Calculated properties

* (100) tetragonal Sr₂CoOsO₆ surface, 11.0 Å film: r2SCAN+rVV10 largest atomic spin magnetic moment 2.749 μ_B
* Sc-Ru-Co compound Sc₄Ru₃Co (space group I4/mmm), (100) facet, 8.9 Å film: DFT (PBEsol) electronic density of states near the Fermi level (within about 0.2 eV) 1.033 states/eV per atom
* Ga5Al3N7P (space group P3m1), Fe substituting for Ga (site 2 of 5), 6.67% Fe: SOGGA11 (remark: doubtful: the moment doesn't fit the electron count, so bands are partly filled on this k-mesh) total spin magnetic moment of the cell 4.059 μ_B, largest atomic spin magnetic moment 3.381 μ_B
* Ag5Cu2 (space group R-3m), (11-20) surface, 5.6 Å film: PET-OMat-S (machine-learned potential) γ_surf 0.93 J m⁻²
* Ni-Ag-Al compound Ni₃AgAl₄ (space group P4/mmm): SevenNet-l3i5 (machine-learned potential) formation enthalpy -0.54 eV/atom
* BaIrSbO₆ (space group P312), neutral Sbᵢ center, 27-atom cell: BLYP total spin magnetic moment of the cell 1 μ_B, largest atomic spin magnetic moment 0.316 μ_B
* Al₅N₄P (space group I4̄m2): DFT-LDA electronic density of states near the Fermi level (within about 0.4 eV) 0.066 states/eV per atom
* aluminum phosphide AlP₃ (space group R3̄m), (112̄0) facet, 10.6 Å film: HSE12 computed energy gap 0.66 eV
* (101̄1) GaSiO₃ surface (space group P3̄1m), 10.1 Å film: DFT-LDA (remark: doubtful: it includes the strain energy of another functional's geometry) γ_surf 1.39 J m⁻²
* B2 FeSi, Bi_{Si} center, 1 in 16: DFT (PBEsol) (remark: doubtful: the average over energy may be far from the value at the Fermi level itself, and can even change the other way) electronic density of states near the Fermi level (within about 0.4 eV) 0.653 states/eV per atom
* MgSe (space group Pmmn), S substituting for Se (site 2 of 2), 8.33% S: hybrid DFT (HSE06) computed max. energy gap near E_F 3.562 eV, computed occupied-unoccupied gap 3.562 eV; vs measured: undoped MgSe (zinc blende, F-43m): band gap = 4.05 eV (300 K)
* Mg-Y-Sc compound MgY₂Sc (space group P4/mmm): hybrid DFT (HSE06) electronic density of states near the Fermi level (within about 0.2 eV) 0.967 states/eV per atom
* (100) ordered InP₀.₆Sb₀.₄ surface (space group C2), 14.5 Å film: hybrid DFT (HSE06) conduction band minimum below the vacuum level 3.20 eV
* cesium potassium molybdenum fluoride Cs₂KMoF₆ (space group Fm3̄m): hybrid DFT (HSE06) computed max. energy gap near E_F 4.338 eV, computed occupied-unoccupied gap 4.338 eV, largest atomic spin magnetic moment 1.996 μ_B
* GaAsS₃Se (space group P1), neutral Vac_{As} center, 36-atom cell: hybrid DFT (HSE06) computed max. energy gap near E_F 1.032 eV, computed occupied-unoccupied gap 1.030 eV, total spin magnetic moment of the cell 1 μ_B, largest atomic spin magnetic moment 0.302 μ_B
* CuAgAs₂O₄ (space group P1): MACE-MPA-0 (machine-learned potential) speed of sound (shear waves, polycrystal) 1.721 km s⁻¹, Θ_D (elastic) 222.6 K
* chalcopyrite CuGaSe₂ (space group I4̄2d), Te_{Ga} center, 1 in 8: DFT (r2SCAN) unit cell dimension a 5.628 Å, lattice constant c 11.28 Å, ⟨d_NN⟩ (dopant site, 4-fold coordination) 2.838 Å, per-atom volume change ΔV/V_0 2.382 %
* La-Ni-Sn compound La₂NiSn₄ (space group Amm2), (110) facet, 6.4 Å film: DFT (r2SCAN) work function φ 3.73 eV
* CdZnGeO₄ (space group Cm), neutral Vac_{Cd} center (5-fold site), 28-atom cell: r2SCAN+D3(BJ)-ATM total spin magnetic moment of the cell 2 μ_B, largest atomic spin magnetic moment 0.436 μ_B
* potassium strontium bromide KSrBr₃ (space group Cmcm), Se_{Br} center (next to 2 K and 2 Sr), 1 in 18: DFT (r2SCAN) total spin magnetic moment of the cell 1 μ_B, largest atomic spin magnetic moment 0.750 μ_B
* AuAl (space group I4/mcm), (101) surface, 10.5 Å film: r2SCAN+SOC (remark: doubtful: it includes the strain energy of another functional's geometry) γ_surf 1.16 J m⁻²
* (112̄0) SrCoAsO₆ surface (space group P312), 4.9 Å film: PBEsol+U magnetic moment per atom 0.22 Bohr magnetons per atom
* La9Ga4 (space group I4/m), (101) surface, 14.0 Å film: hybrid DFT (HSE06) computed energy gap 0.00 eV
* GaAlNP (space group Pmc21), (110) surface, 9.1 Å film: DFT (r2SCAN) valence band maximum below the vacuum level 5.49 eV